Crystal  Symmetry  Case  Functional  Remark  Result
ω-hafnium  -  -  PW91  -  electronic density of states near the Fermi level (within about 0.4 eV) 0.806 states/eV per atom
Zr3NbC4  R-3m  -  WC  -  electronic density of states near the Fermi level (within about 0.4 eV) 0.253 states/eV per atom
L10 NiPt  -  neutral nickel-site vacancy (VNi), supercell of 32 atoms  DFT (PBEsol)  -  electronic density of states near the Fermi level (within about 0.4 eV) 1.421 states/eV per atom; spin polarization P close to the Fermi level -37.58 %; maximum site-projected spin moment 0.856 μB
HfZrRu₂  Fm-3m  -  DFT (PBE)  -  electronic density of states near the Fermi level (within about 0.4 eV) 0.323 states/eV per atom; direction-averaged Drude plasma frequency 4.151 eV; direction-averaged ρλ 20.44 10⁻¹⁶ Ω m²; energy relative to the composition-weighted average of ZrRu and HfRu in their Pm-3m forms 1.248 meV atom⁻¹
CdHgIr₂O₆  Amm2  -  DFT (PBE)  doubtful  electronic density of states near the Fermi level (within about 0.4 eV) 0.567 states/eV per atom
Zr₄Sc₂GaTe₂  Amm2  -  SCAN  -  electronic density of states near the Fermi level (within about 0.4 eV) 0.467 states/eV per atom
Hf₂CN  R-3m  neutral hafnium-site vacancy (VHf), supercell of 28 atoms  DFT (PBEsol)  -  electronic density of states near the Fermi level (within about 0.4 eV) 0.156 states/eV per atom
Ta₂VB₆  R-3m  neutral interstitial boron (Bᵢ), supercell of 36 atoms  r2SCAN+SOC  -  electronic density of states near the Fermi level (within about 0.4 eV) 0.366 states/eV per atom
Ru₂ZnSi  P4/mmm  substitutional iron impurity at the ruthenium site (FeRu), 12.5% Fe-doped  DFT (PBEsol)  -  electronic density of states near the Fermi level (within about 0.4 eV) 0.722 states/eV per atom; spin polarization P close to the Fermi level -21.16 %; total magnetization of the cell 2.808 μB; maximum site-projected spin moment 2.078 μB
rutile iridium oxide  -  substitutional nitrogen impurity at the oxygen site (NO), 1 of 16 replaced  DFT (PBEsol)  -  electronic density of states near the Fermi level (within about 0.4 eV) 0.438 states/eV per atom
TiCrC₂  R-3m  neutral chromium-site vacancy (VCr), supercell of 28 atoms  DFT (PBE)  -  electronic density of states near the Fermi level (within about 0.4 eV) 0.504 states/eV per atom
Ag₃In  P-6m2  substitutional gold impurity at the silver site (AuAg) (next to 9 Ag and 3 In), 16.7% Au-doped  PBE+D3  doubtful  electronic density of states near the Fermi level (within about 0.4 eV) 0.277 states/eV per atom